{"formula": "ZrMoGe", "sg": "Pnma", "case": "r2SCAN-relaxed structure, b < a < c", "xc": "PBEsol + Boltzmann transport with a constant mean free path", "remark": "the same calculation in r2SCAN missed its lab check", "295 K Hall concentration (unsigned, from the mean Hall coefficient) [×10²² cm⁻³]": 3.31, "μH(295 K) per nm of mean free path [cm²/(V s)]": 0.900}
{"formula": "SiCl* on Ir(111)", "case": "supercell area of 1.03 nm²", "xc": "r2SCAN+rVV10//rev-vdW-DF2", "coverage-dependent average formation energy per adsorbate, θ = 7.8 nm⁻², relative to SiH4, HCl and H2 in the gas phase [eV]": -3.11, "coverage-dependent average formation energy per adsorbate, θ = 8.7 nm⁻², relative to SiH4, HCl and H2 in the gas phase [eV]": -2.90, "coverage-dependent average formation energy per adsorbate, θ = 9.7 nm⁻², relative to SiH4, HCl and H2 in the gas phase [eV]": -2.66}